First-principles data

Nb on Mo's site beside a vacancy of S in free-standing monolayer 2H-MoS2 | HSE06 (remark: such sites, shapes and spins missed their lab check) | shortest Nb–S bond length, charge state +1: 2.38 Å | Nb Bader charge, charge state +1: 1.62 e | total magnetic moment (spin only) in charge state 0: 1 Bohr magnetons | shortest Nb–S bond length, charge state 0: 2.40 Å | Nb Bader charge, charge state 0: 1.61 e | total magnetic moment (spin only) in charge state -1: 0.0 Bohr magnetons